{"compound": "MgZn2-type KNa2", "method": "PBEsol", "near-Fermi-level density of states (DOS, window half-width ≈ 0.4 eV) [states/eV per atom]": 0.572}
{"compound": "Pt8In2P", "space_group": "Cmmm", "system": "Ag substituting for In, 1 in 6", "method": "r2SCAN", "near-Fermi-level density of states (DOS, window half-width ≈ 0.4 eV) [states/eV per atom]": 0.530}